DFT results

lone Co ad-atom on Ag(110) by r²SCAN+rVV10 (remark: this method missed its lab check on barriers; the adatom is metastable, as it's lower once it enters or rearranges the surface) => activation energy for adatom hopping along the easiest direction 0.315 eV, hopping barrier in the direction with the second-lowest diffusion barrier 1.344 eV, barrier for replacement of a surface-layer atom by the adatom (exchange process) 0.282 eV
Zn/Zn(2 ML)/Cu(100) (single adatom, pseudomorphic film) by PBEsol (remark: not checked against measurements; the adatom is metastable, as it's lower once it enters or rearranges the surface; it may sink or react before it hops; the adatom is partly embedded, or the surface buckles under it; probably depends on the cell's size; the added element's arrangement is assumed) => activation energy for adatom hopping along the easiest direction 0.174 eV, hopping barrier in the direction with the second-lowest diffusion barrier 0.291 eV
isolated Co(ads) on biaxially strained Pt(111) (ε = −3%, compressive) by PBEsol (remark: not checked against measurements) => activation energy for adatom hopping along the easiest direction 0.206 eV
single Pb adatom on Si(100)-(2×1):H (1 H per Si dimer atom) by PBEsol (remark: the same calculation in r2SCAN+rVV10 missed its lab check on barriers; assumes that the spin changes freely along the path) => activation energy for adatom hopping along the easiest direction 1.351 eV